PBEsol on r2SCAN+rVV10 geometries run on freestanding HfO2 membrane with (001) faces and 4 cation layers, derived from the tetragonal P42/nmc polymorph, hkl relative to a 3.6 Å × 3.6 Å × 5.2 Å cell, unpassivated (remark: not checked against measurements) finished: ΔE_bulk of the parent phase relative to the m-phase (P21/c) = 134.8 meV per cation
HSE06 run on diamond (carbon), monovacancy, charge +1, spin 1/2, about C2v symmetry, nucleus: C with 4 C at 1.48 to 1.55 Å, 1.48 Å from the atom with the most spin, mean of 2 alike finished: carbon-13 contact hyperfine coupling = -12.7 MHz, dipolar ¹³C hyperfine coupling constant T (A∥ = a_iso + 2T) = 2.09 MHz, spin density integrated over the atom's Voronoi cell = 0.004 electrons, s-projected spin magnetization within the atom's PAW sphere = -0.002 electrons, p-projected spin magnetization within the atom's PAW sphere = -0.007 electrons